Calculations on an O vacancy occupied by a single H atom in amorphous In-Ga-Zn-O (In:Ga:Zn = 2:1:2) (EF at the CBM, chemical potentials referenced to ½O2 and ½H2) with DD-PBE0 (remark: a learned potential made the glass; not checked against measurements; some of its traps are shallow in r2SCAN, and may ionise in a larger cell) yield a standard deviation of the defect formation energy across sites (q = -1) of 0.49 eV.